PBEsol on r2SCAN+rVV10 geometries run on a shorted capacitor of polar (Pca21) Hf0.5Zr0.5O2 (001) between Mo(110) electrodes, 8 cation planes thick, ordered alloy, bcc Mo strained to fit the film, abrupt single-domain model, polarization counted from cubic fluorite, with 1 O removed for each outermost cation at its top interface, at the bottom electrode (remark: the same calculation in r2SCAN+rVV10 missed its lab check; includes any change in the interface's bonding) finished: change in electron barrier height on polarisation reversal (pointing away from the electrode minus towards it) = -0.21 eV